Calculated properties

Task: estimate the transition-state theory on optB88-vdW//r2SCAN+rVV10 result for the reaction C6H6O3P* + H* → PhPO3H2 at a full inhibitor layer of phenylphosphonic acid (bound by PhPO3H2 + OH* → PC6H6O3* + H2O; 3.6 per nm²) on amorphous Al2O3 with 7.2×10¹⁴ OH/cm² (1.11 nm² cell) (remark: r2SCAN+rVV10 missed its lab check on layers' densities and losses; one patch of a glass that a learned potential made; the saddle may be that of another motion; the slab has a lower form; with estimated vibrations).
Answer: log10 of the forward rate constant in s⁻¹ at 250 °C -1.2

Task: estimate the DLPNO-CCSD(T)/CBS//B3LYP-D4 plus ωB97M-V/SMD solvation result for the aqueous cleavage of the Si-O bond of Si(OH)3-OSiH3 (a cluster model of SiO2) by F⁻ (2 further explicit waters, etchant at 1 mol/L, associative path) (remark: this method missed its lab check; the change with temperature is unreliable).
Answer: log10 k (Eyring, per bond, k in s⁻¹, 80 °C, 1 M etchant) 5.2

Q: What does rev-vdW-DF2 give for Pt(MeCp)Me3 adsorbed on bare RuAl(110) (coverage 1.00 per nm², intact) (remark: the same calculation in r2SCAN+rVV10 missed its lab check; partly dissociated, with a bond stretched by over 18%; at best metastable, as a reacted form is lower in r2SCAN+rVV10)?
A: The adsorption energy, defined as E(adsorbate/surface) − E(surface) − E(free adsorbate) is -2.12 eV.

Q: What does RPBE//r2SCAN+rVV10 give for the reaction Hf* + 4 F* + 3 HBr(g) → Hf vacancy + HfFBr3(g) + 3 HF(g) at a top Hf atom (originally bonded to 6 F) on amorphous HfF4 (1.39 nm² cell) (remark: r2SCAN+rVV10 missed its lab check on which materials etch; one site of one small amorphous model)?
A: The net reaction energy per atom removed is 1.40 eV.

Task: estimate the hybrid DFT (HSE06) result for polar orthorhombic ZrO2 doped with 6.25% Ge (cation-site basis), dopant-ordered by filling adjacent cation planes perpendicular to the Pca2_1 c axis in turn (stress-free, Zr30Ge2O64 cell, single domain, axis 1 the long one and 3 along the polarization as counted from fluorite) (remark: not checked against measurements).
Answer: elastic stiffness constant C44 73 GPa, elastic stiffness constant C55 37 GPa and elastic stiffness constant C66 85 GPa

Task: estimate the rev-vdW-DF2//r2SCAN+rVV10 result for the reaction SnCl4(g) → SnCl3* + Cl* (dissociative adsorption; SnCl3 goes to the Ge atom and Cl to the Si atom) at neighbouring atoms of two dimers in one row (bare Si and bare Ge) on H-terminated Si(001)-(2×1) except at the reaction site (2.36 nm² cell) (remark: not checked against measurements).
Answer: E_ads of the unreacted molecule (negative = bound) -0.65 eV and E(product) − E(separated reactants) -3.26 eV

Task: estimate the DD-r2SCAN result for a pair made of a B vacancy defect and a H interstitial in c-BN (in its lowest form at each charge) (remark: not checked against measurements).
Answer: lowest of the three principal elastic dipole components, charge -2, Fermi level pinned to the VBM (positive = lattice dilation) 3.4 eV, second-largest principal value of the elastic dipole tensor Pij at q = -2 with the Fermi level at the valence band edge (positive sign for expansion) 9.7 eV and highest elastic dipole principal value for the defect with charge -2, Fermi level at the top of the valence band (expansion positive) 9.7 eV

Task: estimate the r2SCAN on r2SCAN+rVV10 geometries result for a C atom (in C3H9Si; bonded to 3 H and Si; one of 3 alike) of reacted SiHMe3 (split into C3H9Si (on N) and H (on Ta)) on clean (100) facet of the cubic polymorph of TaN (distorted structure) (coverage 0.65 per nm²) (remark: the thin slab distorts; the surface is metastable, as it has a lower form; other products may be lower).
Answer: initial-state Bader charge of C (no core hole) -0.79 e, Q_Bader of C (final state, incl. core-hole charge) -1.45 e, Bader electrons gained by the adsorbate upon core-hole creation (overestimates the charge transfer) 0.36 and peak-to-peak variation of the initial-state carbon 1s shift among like atoms 0.16 eV

Task: estimate the DFT (PBEsol) result for substitutional Ta on the Al site in zinc-blende AlP [#216] (neutral, 2 unpaired electrons).
Answer: isotropic on-site force constant of Ta 16.4 eV/Å²

Q: What does transition-state theory on rev-vdW-DF2//r2SCAN+rVV10 (no better than guessing on published processes) give for the initial uptake of (cyclopentadienyl)tris(dimethylamido)hafnium after the inhibitor bis(dimethylamino)dimethylsilane (100 Pa; a full layer wherever it stays) on Cu(111) (clean) vs. a-HfO2 (6.7 OH nm⁻²) (precursor at 10 Pa) (remark: this method missed its lab check on sticking probabilities; first steps on ideal surfaces, not a film's selectivity; one patch of a glass that a learned potential made; this approach missed its lab check on selectivity; uptake on Cu(111) may be too high; uptake on HfO2 is rough)?
A: The log10[uptake rate on Cu(111) / uptake rate on HfO2] at 150 °C is 28.0, the log10[uptake rate on Cu(111) / uptake rate on HfO2] at 250 °C is 23.5 and the log10[uptake rate on Cu(111) / uptake rate on HfO2] at 350 °C is 20.5.

Task: estimate the rev-vdW-DF2 result for the reaction Ta(N(CH3)2)2* → Ta(N(CH3)2)* + N(CH3)2* on Al-terminated Al3Ta(110) (remark: this method puts whole depositions too far uphill).
Answer: ΔrE for separately adsorbed species 0.36 eV

Task: estimate the transition-state theory on rev-vdW-DF2//r2SCAN+rVV10 (no better than guessing on published processes) result for the initial uptake of (cyclopentadienyl)trimethoxohafnium after the inhibitor bis(dimethylamino)dimethylsilane (100 Pa; a full layer wherever it stays) on bare W(110) versus amorphous SiO2 with 4.1 OH per nm² (precursor at 10 Pa) (remark: this method missed its lab check on sticking probabilities; first steps on ideal surfaces, not a film's selectivity; one patch of a glass that a learned potential made; the slab has a lower form; this approach missed its lab check on selectivity; uptake on SiO2 is rough; uptake on W(110) is rough).
Answer: log10[uptake rate on W(110) / uptake rate on SiO2] at 150 °C -7.1 and log10[uptake rate on W(110) / uptake rate on SiO2] at 250 °C -6.0

Q: What does harmonic transition-state theory on optB88-vdW//rev-vdW-DF2 give for the reaction MoCp(NO)* → Mo(NO)* + (Cp)* on Mo(110) (remark: the same calculation in rev-vdW-DF2 missed its lab check on barriers; the path may rise further; only an estimate, as no saddle converged)?
A: The 200 °C forward rate constant, log10(k/s⁻¹) is 3.4, the 300 °C forward rate constant, log10(k/s⁻¹) is 5.1 and the 400 °C forward rate constant, log10(k/s⁻¹) is 6.3.

Task: estimate the optB88-vdW//rev-vdW-DF2 result for OH adsorbed on Ni/Si-terminated NiSi(111) (remark: the same calculation in rev-vdW-DF2 missed its lab check).
Answer: formation energy relative to H2O(g) and H2(g) -1.45 eV

Q: What does r2SCAN + SOC give for orthorhombic TlAu3Rb2 [#51] (r2SCAN structure, axes a < b < c)?
A: The average carrier speed at the Fermi level is 5.38 ×10⁵ m/s.

Q: What does B2GP-PLYP-D3(BJ)//ωB97X-D3(BJ) give for the gas-phase dissociative ionization e⁻ + B(O)Me → BO + CH3⁺ + 2 e⁻ (remark: not checked against measurements)?
A: The thermochemical threshold at 0 K is 14.61 eV.

Q: What does DFT (r2SCAN) give for an unsupported 0.59-nm-thick nanosheet with (001) faces, made of tetragonal NbAs [#109] (4 atomic layers, unlike faces with the top one Nb-terminated) (remark: magnetic here, unlike the bulk, perhaps spuriously)?
A: The relaxed d_1,2 (top layer = 1) is 0.789 angstrom, the relaxed d_2,3 (top layer = 1) is 2.007 angstrom and the relaxed d_3,4 (top layer = 1) is 1.015 angstrom.

Q: What does rev-vdW-DF2 give for the reaction chain-C6* → 2 CCC* on Co/Si-terminated CoSi(100) (chain-C6: a chain of bare carbon atoms) (remark: not checked against measurements)?
A: The ΔrE for separately adsorbed species is 0.22 eV.

Task: estimate the DFT (r2SCAN) result for SiO2 [P3121] (α-quartz structure, in shear on (0001) along [-12-10], other stresses relaxed) (remark: the indices depend on the axes' setting, which may be turned 180° about c from the usual one; past the peak, where the crystal may have given way; past the first instability in r2SCAN).
Answer: separation of the silicon–oxygen neighbours most extended by the load when sheared to 14.9% strain 1.630 angstrom

Q: What does DFT (r2SCAN) give for an In atom (bonded to 5 O; 3.57 Å from the defect) at an O vacancy holding one H (charge -1; as H on metal; the missing O was bonded to 2 In and 1 Ga; nearest metals Ga at 1.9 Å, In at 2.2 Å, In at 2.5 Å, In at 3.5 Å and In at 3.7 Å) in a-InGaZnO (In:Ga:Zn = 3:1:1) (remark: such values missed their lab check, which had only other elements; a learned potential made the glass; it may ionize in a larger cell; metals trap two of the electrons, and in HSE06 such forms are almost never as stable as charge +1)?
A: The ¹¹⁵In quadrupolar coupling constant C_Q is 199 MHz and the asymmetry parameter η of the electric field gradient tensor is 0.26.

Q: What does harmonic transition-state theory on optB88-vdW//rev-vdW-DF2 give for the elementary step MoO2(NH)Br* → MoO2Br* + NH* on the Mo/N termination of β-Mo2N(001) (remark: the same calculation in rev-vdW-DF2 missed its lab check on barriers; the program warned about an electronic state)?
A: The 200 °C forward rate constant, log10(k/s⁻¹) is 1.9, the 300 °C forward rate constant, log10(k/s⁻¹) is 4.0 and the 400 °C forward rate constant, log10(k/s⁻¹) is 5.4.

Task: estimate the r2SCAN+rVV10 result for a short-circuited capacitor of tetragonal P4mm PbTiO3(001) with Rh-terminated RhAl(001) electrodes (17 cation planes thick, ending in TiO2, CsCl-type RhAl strained to fit the film, abrupt single-domain model, planes counted from the interface that the polarization points away from) (remark: not checked against measurements; the electrode is strained by up to 7.8%).
Answer: DOS at the Fermi level in cation layer 13 0.090 per eV per cation, DOS at the Fermi level in cation layer 14 0.0039 per eV per cation, DOS at the Fermi level in cation layer 15 0.39 per eV per cation, DOS at the Fermi level in cation layer 16 0.040 per eV per cation and DOS at the Fermi level in cation layer 17 0.27 per eV per cation

Task: estimate the PBE0-D3(BJ) result for gaseous Ge(iBu)4.
Answer: dipole moment μ 0.00 D, HOMO energy level -7.38 eV, theoretical HOMO-LUMO energy gap 7.12 eV, ZPVE 1283.0 kJ/mol, standard molar entropy at 298 K 665 J/(mol K) and harmonic ν̃ of the most intense IR band 3116 1/cm

Q: What does HSE06 on r2SCAN+rVV10 geometries give for TiO2 (anatase) ((101) film at -2% biaxial strain, space group C2/m) (remark: not checked against measurements)?
A: The theoretical band gap is 3.7 eV.

Q: What does r2SCAN-D4//ωB97X-D3(BJ) give for gaseous FeOF (name: fluorooxoiron) (remark: not checked against measurements; the double hybrid and the other functionals disagree; a ground state's spin is unsure)?
A: The ionization energy (adiabatic) is 10.33 eV.

Task: estimate the B2GP-PLYP-D3(BJ)//ωB97X-D3(BJ) result for the dissociative attachment process e + WCl3Br2 → Br + WCl3Br⁻ in the gas phase (remark: not checked against measurements).
Answer: thermochemical threshold at 0 K 0.19 eV

Q: What does hybrid DFT (HSE06) give for a pair made of substitutional Ti on the Hf site and a H interstitial in monoclinic HfO2 (in its lowest form at each charge) (remark: not checked against measurements)?
A: The shift of the defect formation energy on -1.5% hydrostatic volume change, q = +1, Fermi level pinned at the valence band maximum is -69 meV, the shift of the defect formation energy on +1.5% hydrostatic volume change, q = +1, Fermi level pinned at the valence band maximum is 51 meV, the change in defect formation energy at -2% biaxial strain in the (001) plane for charge state +1, with the Fermi level at the VBM is -248 meV, the change in defect formation energy at +2% biaxial strain in the (001) plane for charge state +1, with the Fermi level at the VBM is 118 meV, the change in defect formation energy at -1% strain under uniaxial stress along [100], charge state +1, Fermi level at the VBM is -46 meV and the change in defect formation energy at +1% strain under uniaxial stress along [100], charge state +1, Fermi level at the VBM is 43 meV.

Task: estimate the harmonic transition-state theory on r2SCAN+rVV10//rev-vdW-DF2 result for the loss of one N atom from adsorbed NBN to the Ru(10-15) surface, leaving BN* and N* (remark: the same calculation in rev-vdW-DF2 missed its lab check on barriers; the barrier may be too low, as DFT didn't follow the whole path).
Answer: 200 °C forward rate constant, log10(k/s⁻¹) 0.6, 300 °C forward rate constant, log10(k/s⁻¹) 2.7, 400 °C forward rate constant, log10(k/s⁻¹) 4.2 and 300 °C reverse rate constant per site at unit coverages, log10(k/s⁻¹) -3.5

Task: estimate the HISS result for an As dangling bond backed by one As atom, one Ga atom and one In atom near the Al2O3 interface with the As-terminated (001) face of In0.5Ga0.5As (1.4 Å into the In0.5Ga0.5As from interface 2, the lower As-terminated (001) face of In0.5Ga0.5As against Al2O3, total charge 0, reaction: among the atoms of As• + H2O, a step that breaks O-H and forms As-H) (remark: one path at one site in one model; a more direct path may be much lower; the reactants have a lower arrangement; not checked against measurements).
Answer: Ea,fwd 0.29 eV

Task: estimate the DFT (r2SCAN) result for defect complex V_O + 2 H near the heterointerface of an amorphous HfO2 film on amorphous InGa3Zn2O8 (2.5 Å into the amorphous InGa3Zn2O8 from interface 1) (remark: one site in one model; one charge is only metastable; the glass itself may hold the carrier; the same calculation in HSE06 missed its lab check).
Answer: Et − Ev (+1/0), a-InGa3Zn2O8 2.11 eV

Q: What does scalar-relativistic CCSD(T) give for a neutral Mn atom interacting with a neutral La atom in vacuum (lowest electronic state found, head-on collision, by centre-of-mass energy) (remark: not checked against measurements)?
A: The distance of closest approach at 10 eV is 1.523 angstrom, the distance of closest approach at 30 eV is 1.315 angstrom, the distance of closest approach at 100 eV is 1.069 angstrom, the distance of closest approach at 300 eV is 0.853 angstrom, the distance of closest approach at 1000 eV is 0.620 angstrom and the distance of closest approach at 3000 eV is 0.4459 angstrom.

Task: estimate the LAK on r2SCAN geometries result for a Ga atom (bonded to 4 O; 3.90 Å from the defect) at an O vacancy holding one H (charge +1; as H on metal; the missing O was bonded to 1 In and 2 Zn; nearest metals Zn at 2.0 Å, In at 2.1 Å, Zn at 2.3 Å, Ga at 2.8 Å and Ga at 3.0 Å) in amorphous InGaZnO4 (remark: such values missed their lab check; a learned potential made the glass).
Answer: nuclear quadrupole coupling constant C_Q of ⁷¹Ga 11.1 MHz